{"formula": "Ga4NAs3", "sg": "Cm, monoclinic", "case": "at 2.5 GPa", "xc": "MS0", "density of states within about 0.2 eV of the Fermi level [states/eV per atom]": 0.031}
{"formula": "Hf6CdBi2", "sg": "P-62m, hexagonal", "xc": "HSE06", "density of states within about 0.2 eV of the Fermi level [states/eV per atom]": 0.399}
{"formula": "β-ZrSi", "sg": "Cmcm", "case": "-3% uniaxial strain along [001]", "xc": "OFR2", "density of states within about 0.2 eV of the Fermi level [states/eV per atom]": 0.262, "mean Fermi velocity [10⁵ m/s]": 4.979}
{"formula": "Lu2Pd5PtSi", "sg": "Cm", "xc": "vdW-DF-cx", "density of states within about 0.2 eV of the Fermi level [states/eV per atom]": 0.289}
{"formula": "CaCo2Pb2", "sg": "I4/mmm, tetragonal", "xc": "PBEsol", "density of states within about 0.2 eV of the Fermi level [states/eV per atom]": 0.580, "shear modulus (Hill average) [GPa]": 23.06, "Young's modulus (Hill average) [GPa]": 62.74, "elastic constant C11 [GPa]": 94.75, "elastic constant C12 [GPa]": 58.84, "elastic constant C13 [GPa]": 64.01}
{"formula": "AgZnIn2", "sg": "R-3m, rhombohedral", "xc": "LDA", "density of states within about 0.2 eV of the Fermi level [states/eV per atom]": 0.331}
{"formula": "Hf5Os4Co", "sg": "P4/mmm, tetragonal", "xc": "r²SCAN", "density of states within about 0.2 eV of the Fermi level [states/eV per atom]": 0.317}
{"formula": "CoPtV2Si4", "sg": "Pm, monoclinic", "xc": "vdW-DF-cx", "density of states within about 0.2 eV of the Fermi level [states/eV per atom]": 0.492, "spin polarisation near the Fermi level [%]": 5.74, "largest spin moment on one atom [μB]": 0.260}
{"formula": "In2Te", "sg": "Cmcm, orthorhombic", "xc": "PBEsol", "density of states within about 0.2 eV of the Fermi level [states/eV per atom]": 0.412}
{"formula": "AuVS2", "sg": "R-3m, rhombohedral", "case": "at 10 GPa", "xc": "WC", "density of states within about 0.2 eV of the Fermi level [states/eV per atom]": 0.376, "mean Fermi velocity [10⁵ m/s]": 4.065}
{"formula": "Ba2TiNbO6", "sg": "P4/mmm, tetragonal", "case": "+1.12% shear strain between [100] and [001]", "xc": "AM05", "density of states within about 0.2 eV of the Fermi level [states/eV per atom]": 0.202, "energy relative to the unstrained cell [meV/atom]": 0.529, "shear stress [GPa]": 1.166}
{"formula": "HfZr5GaSb2", "sg": "Amm2, orthorhombic", "case": "-3% biaxial strain in the (001) plane, other dimensions held", "xc": "LDA", "density of states within about 0.2 eV of the Fermi level [states/eV per atom]": 0.327}
{"formula": "Br", "sg": "Immm, orthorhombic", "xc": "LDA (VWN)", "density of states within about 0.2 eV of the Fermi level [states/eV per atom]": 0.719, "mean Fermi velocity [10⁵ m/s]": 6.631}
{"formula": "CdPd5AlGa", "sg": "I4mm, tetragonal", "xc": "HSE06", "density of states within about 0.2 eV of the Fermi level [states/eV per atom]": 0.280}
{"formula": "γ-TiAl", "sg": "P4/mmm, tetragonal", "case": "+3% shear strain between [110] and [001]", "xc": "HSE03", "density of states within about 0.2 eV of the Fermi level [states/eV per atom]": 0.612, "mean Fermi velocity [10⁵ m/s]": 4.992, "energy relative to the unstrained cell [meV/atom]": 5.731, "shear stress [GPa]": 3.789}
{"formula": "LaCuGe", "sg": "P-6m2, hexagonal", "case": "+0.75% biaxial strain in the (0001) plane", "xc": "vdW-DF3-opt1", "density of states within about 0.2 eV of the Fermi level [states/eV per atom]": 0.613, "mean Fermi velocity [10⁵ m/s]": 2.790, "energy relative to the unstrained cell [meV/atom]": 0.995, "mean in-plane stress, positive in tension [GPa]": 1.373}